Compound & Space group & System & Theory & Remark & Result \\
\hline
MoPt5 & Cmmm & on the lattice of FePt5 & r2SCAN meta-GGA & - & avg. NN distance r$_{NN}$ 2.710 Å; average distance from the Mo site to its 12 nearest neighbors 2.736 Å \\
Mo4CoP & I422 & on the lattice of Ta4CoP & r2SCAN meta-GGA & - & avg. NN distance r$_{NN}$ 2.566 Å; average distance from the Mo site to its 15 nearest neighbors 2.973 Å \\
tetragonal BiTeO & I4/mmm & on the lattice of BiSeO & DFT (PBEsol) & - & avg. NN distance r$_{NN}$ 2.425 Å; mean distance between the Te site and its first-shell neighbors 2.621 Å \\
tetragonal Mo$_{4}$WRu$_{3}$ & P4/mmm & on the lattice of Ti4WRu3 & r2SCAN meta-GGA & - & avg. NN distance r$_{NN}$ 2.662 Å; mean distance between the Mo site and its first-shell neighbors 2.792 Å \\
Pt2Mo-type VNi2 & Immm & +3% uniaxial strain along [001], other dimensions held & r2SCAN meta-GGA & - & avg. NN distance r$_{NN}$ 2.503 Å; d$_{min}$(Ni–first shell) 2.503 Å; distance from Ni to its farthest first-shell neighbor 2.598 Å \\
monoclinic ordered Ga$_{0.25}$Al$_{0.75}$N & C2/m & -3% biaxial strain in the (001) plane, other dimensions held & r2SCAN meta-GGA & - & avg. NN distance r$_{NN}$ 1.976 Å; d$_{min}$(N–first shell) 1.961 Å; distance from N to its farthest first-shell neighbor 2.061 Å \\
hexagonal SnCdSe$_{2}$ & P6$_{3}$mc & on the lattice of SnZnSe2 & r²SCAN+rVV10 & - & avg. NN distance r$_{NN}$ 2.619 Å; average distance from the Cd site to its 3 nearest neighbors 2.539 Å \\
rhombohedral SrMg$_{2}$Cu & R3m & on the lattice of SrMg2Pt & r2SCAN meta-GGA & - & avg. NN distance r$_{NN}$ 2.846 Å; average distance from the Cu site to its 7 nearest neighbors 2.818 Å \\
cubic SrO & F$\bar{4}$3m & on the lattice of BaO & r2SCAN meta-GGA & - & avg. NN distance r$_{NN}$ 2.566 Å; average distance from the Sr site to its 4 nearest neighbors 2.566 Å \\
rhombohedral Ga$_{2}$Te$_{3}$ & R$\bar{3}$m & on the lattice of In2Te3 & r²SCAN+rVV10 & - & avg. NN distance r$_{NN}$ 2.855 Å; average distance from the Ga site to its 6 nearest neighbors 2.946 Å \\
Cu2PS4 & I-42m & +2.4% biaxial strain in the (001) plane, other dimensions held & r2SCAN meta-GGA & - & avg. NN distance r$_{NN}$ 2.133 Å; d$_{min}$(S–first shell) 2.065 Å; distance from S to its farthest first-shell neighbor 2.304 Å \\
tetragonal La$_{3}$FeSb & P4mm & - & DFT (PBEsol) & doubtful & avg. NN distance r$_{NN}$ 2.696 Å \\
tetragonal HfTiMoCo & P4mm & on the lattice of HfTiMoPt & r2SCAN meta-GGA & - & avg. NN distance r$_{NN}$ 2.767 Å; average distance from the Co site to its 14 nearest neighbors 2.974 Å \\
orthorhombic Cd$_{5}$Cu & Pmmm & on the lattice of Ag5Cu & r2SCAN meta-GGA & - & avg. NN distance r$_{NN}$ 2.768 Å; average distance from the Cd site to its 12 nearest neighbors 2.864 Å \\
orthorhombic Ru$_{2}$CuAl & Pmmm & on the lattice of Pt2CuAl & r2SCAN meta-GGA & - & avg. NN distance r$_{NN}$ 2.633 Å; average distance from the Ru site to its 12 nearest neighbors 2.703 Å \\
tetragonal AgCoB & P4/nmm & on the lattice of MgCoB & r2SCAN meta-GGA & - & avg. NN distance r$_{NN}$ 2.183 Å; average distance from the Ag site to its 14 nearest neighbors 2.797 Å \\